First-principles data

NdNiB5O10 (P21/c), (010) surface, ending in half a plane of O over 2 B (out of NiB2O2), O, BO (out of BO2), O (out of BO2), NiO2 (out of NiB2O2), O, half a plane of O, NdB2, O, O, O, O, NdB2, 2 O, O, NiB2O2, O, BO2 and BO2 | r2SCAN+U (remark: 4f levels left out) | energy of occupied surface states above the valence band maximum 0.59 eV | energy separation of unfilled surface states below the conduction-band bottom 0.28 eV | mean tensile surface stress (τ_11 + τ_22)/2 0.0 N/m
AgMg₂AlSe₄(101) slab (I-42m, No. 121), outermost layer a half layer of Ag, subsurface Se | r2SCAN+rVV10 | energy of occupied surface states above the valence band maximum 0.43 eV | mean tensile surface stress (τ_11 + τ_22)/2 -0.1 N/m
GaAl₇O₁₂(01-12) slab (R-3, No. 148), outermost layer a half layer of O, subsurface 4 O and GaAl₃ | r2SCAN | energy of occupied surface states above the valence band maximum 2.10 eV | energy separation of unfilled surface states below the conduction-band bottom 1.30 eV | mean tensile surface stress (τ_11 + τ_22)/2 2.1 N/m
Ga₂SnO₄(010) slab (Ama2, No. 40), outermost layer a half layer of O, subsurface Sn | r2SCAN | energy of occupied surface states above the valence band maximum 0.37 eV | energy separation of unfilled surface states below the conduction-band bottom 0.28 eV | mean tensile surface stress (τ_11 + τ_22)/2 -0.5 N/m
Ca3MnFe2O8 (P21), (100) surface, ending in 2 O over O | r2SCAN+U | energy of occupied surface states above the valence band maximum 0.42 eV | energy separation of unfilled surface states below the conduction-band bottom 0.43 eV | mean tensile surface stress (τ_11 + τ_22)/2 0.8 N/m
WOF₃(101) slab (P2₁2₁2₁, No. 19), outermost layer F, subsurface a half layer of F, F, F and W | r2SCAN+U | energy of occupied surface states above the valence band maximum 0.93 eV | mean tensile surface stress (τ_11 + τ_22)/2 -0.2 N/m
BiAl₂S₄(110) slab (P4/nnc, No. 126), outermost layer a half layer of Bi, subsurface S | r2SCAN | energy of occupied surface states above the valence band maximum 0.21 eV | energy separation of unfilled surface states below the conduction-band bottom 0.90 eV | mean tensile surface stress (τ_11 + τ_22)/2 0.1 N/m
cubic Sr₂Si(331) slab (Fm-3m, No. 225), outermost layer Sr, subsurface Si | r2SCAN | energy of occupied surface states above the valence band maximum 0.16 eV | mean tensile surface stress (τ_11 + τ_22)/2 0.6 N/m
Cs2CoO3 (Cmce), (021) surface, ending in Cs over O (out of CoO), Cs, O, Co (out of CoO), O and 2 O | r2SCAN+U | energy of occupied surface states above the valence band maximum 0.15 eV | mean tensile surface stress (τ_11 + τ_22)/2 0.4 N/m
NiCO₃(10-10) slab (R-3c, No. 167), outermost layer O, subsurface NiCO | r2SCAN+U | energy of occupied surface states above the valence band maximum 0.43 eV | energy separation of unfilled surface states below the conduction-band bottom 0.85 eV | mean tensile surface stress (τ_11 + τ_22)/2 0.1 N/m
Ca₂SiS₄(121) slab (Pnma, No. 62), outermost layer S, subsurface 2 S | r2SCAN | energy of occupied surface states above the valence band maximum 0.79 eV | energy separation of unfilled surface states below the conduction-band bottom 0.22 eV | mean tensile surface stress (τ_11 + τ_22)/2 0.3 N/m
HfZrO₄(100) slab (I4₁md, No. 109), outermost layer O, subsurface HfZrO₂ | r2SCAN | energy of occupied surface states above the valence band maximum 0.22 eV | energy separation of unfilled surface states below the conduction-band bottom 0.37 eV | mean tensile surface stress (τ_11 + τ_22)/2 0.9 N/m
CaMoO₄(010) slab (C2/m, No. 12), outermost layer 2 O (out of 6 O), subsurface Ca, a half layer of Mo, 4 O (out of 6 O) and Ca₂Mo₂O₄ | r2SCAN | energy of occupied surface states above the valence band maximum 0.11 eV | mean tensile surface stress (τ_11 + τ_22)/2 0.4 N/m
scheelite-type LiScF₄(001) slab, outermost layer 2 F, subsurface LiSc | r2SCAN | energy of occupied surface states above the valence band maximum 0.33 eV | mean tensile surface stress (τ_11 + τ_22)/2 1.0 N/m
Ba₂SrAs₄(010) slab (Fdd2, No. 43), outermost layer BaAs, subsurface SrAs₂ | r2SCAN+rVV10 | energy of occupied surface states above the valence band maximum 0.19 eV | mean tensile surface stress (τ_11 + τ_22)/2 0.8 N/m
CoSnTeO₆(10-12) slab (P-31c, No. 163), outermost layer 2 O, subsurface O | r2SCAN+U | energy of occupied surface states above the valence band maximum 0.71 eV | energy separation of unfilled surface states below the conduction-band bottom 0.16 eV | mean tensile surface stress (τ_11 + τ_22)/2 1.6 N/m
La₂ScCrS₆(10-1) slab (P2₁/c, No. 14), outermost layer S, subsurface S and S | r2SCAN | energy of occupied surface states above the valence band maximum 0.14 eV | mean tensile surface stress (τ_11 + τ_22)/2 0.7 N/m
barium monoferrite (BaFe₂S₄), (100)-oriented surface, outermost layer S, subsurface S and BaFe₂ | r2SCAN | energy of occupied surface states above the valence band maximum 0.14 eV | mean tensile surface stress (τ_11 + τ_22)/2 0.9 N/m
SiO₂(110) slab (I-43m, No. 217), outermost layer a half layer of O, subsurface 2 Si | r2SCAN | energy of occupied surface states above the valence band maximum 3.35 eV | energy separation of unfilled surface states below the conduction-band bottom 0.75 eV | mean tensile surface stress (τ_11 + τ_22)/2 0.1 N/m
ZnSO₄(110) slab (Cmcm, No. 63), outermost layer O, subsurface S and 2 O | r2SCAN | energy of occupied surface states above the valence band maximum 0.99 eV | mean tensile surface stress (τ_11 + τ_22)/2 0.4 N/m
TiO(SO₄) (Pnma, No. 62), (001)-oriented surface, outermost layer O, subsurface Ti | r2SCAN | energy of occupied surface states above the valence band maximum 0.27 eV | energy separation of unfilled surface states below the conduction-band bottom 0.36 eV | mean tensile surface stress (τ_11 + τ_22)/2 0.0 N/m
SrCaCrF₇(100) slab (Pnma, No. 62), outermost layer F, subsurface CaF₄ | r2SCAN+U | energy of occupied surface states above the valence band maximum 0.65 eV | energy separation of unfilled surface states below the conduction-band bottom 0.14 eV | mean tensile surface stress (τ_11 + τ_22)/2 0.4 N/m
LaAgW2O8 (C2/m), (110) surface, ending in O over O and LaAgO2 | r2SCAN | energy of occupied surface states above the valence band maximum 0.19 eV | mean tensile surface stress (τ_11 + τ_22)/2 0.4 N/m
BaTm₂S₄(001) slab (Pnma, No. 62), outermost layer S, subsurface BaS | r2SCAN+rVV10 (remark: 4f levels left out) | energy of occupied surface states above the valence band maximum 0.18 eV | mean tensile surface stress (τ_11 + τ_22)/2 0.2 N/m